DFT results

compound; case; functional; remark; density of atomic contacts across the interface between film-side O and electrode-side Ti [per nm²]; d_min(O_film–Ti_electrode) [Å]; mean contact distance d(O_film–Ti_electrode) [Å]; density of atomic contacts across the interface between film-side Zr and electrode-side Ti [per nm²]; d_min(Zr_film–Ti_electrode) [Å]; mean contact distance d(Zr_film–Ti_electrode) [Å]
orthorhombic (Pca2_1) Hf0.5Zr0.5O2(001) ferroelectric capacitor with Ti-terminated TiN(111) electrodes at zero bias; 8 cation planes thick, ordered alloy, at -1% biaxial strain, rock-salt TiN strained to fit the film, abrupt single-domain model, polarization counted from cubic fluorite, at the interface that the polarization points toward; r2SCAN+rVV10; not checked against measurements; 15.5; 1.94; 2.13; 15.5; 2.80; 3.37